Task: estimate the HSE06 on r²SCAN geometries result for slip by 1/6[-1-12] on (111) in PbSe (Fm-3m, cubic) (remark: not checked against measurements; the crystal is soft or unstable, so it depends on the cell's height).
Answer: unstable stacking fault energy (relaxed only along the normal) 291 mJ/m² and fault energy after the whole slip (relaxed only along the normal) 277 mJ/m²

Q: What does DFT-r2SCAN give for slip by 1/6[11-2] on (111) in TeZn (F-43m, cubic) (glide set, on the plane adjacent to a pre-existing intrinsic stacking fault, as in twinning) (remark: not checked against measurements)?
A: The unstable stacking fault energy (relaxed only along the normal, relative to the perfect crystal) is 627 mJ/m², the fraction of the slip at the energy's maximum (relaxed only along the normal) is 0.5, the greatest restoring stress (relaxed only along the normal) is 8.25 GPa and the fault energy after the whole slip (relaxed only along the normal, relative to the perfect crystal) is 23.7 mJ/m².

Q: What does LDA on r²SCAN geometries give for slip by 1/2[1-11] on (110) in MoSi2 (I4/mmm, tetragonal) (glide-plane interlayer distance 2.33 Å, stretched 3% perpendicular to the slip plane, enthalpy at that constant normal stress) (remark: not checked against measurements)?
A: The unstable stacking fault energy (also relaxed sideways) is 1897 mJ/m².

Q: What does HSE06 on r²SCAN geometries give for slip by 1/2[1-10] on (111) in SeZn (F-43m, cubic) (shuffle plane, p-type with a carrier density of 2×10²⁰ cm⁻³) (remark: not checked against measurements)?
A: The unstable stacking fault energy (also relaxed sideways) is 739 mJ/m².